First-principles data

| Crystal | Symmetry | Case | Method | Calculated band gap [eV] |
|---|---|---|---|---|
| CuGa2PtSr | P4/nmm, tetragonal | +1.5% biaxial strain in the (001) plane, other dimensions held | hybrid DFT (HSE06) | 0.00 |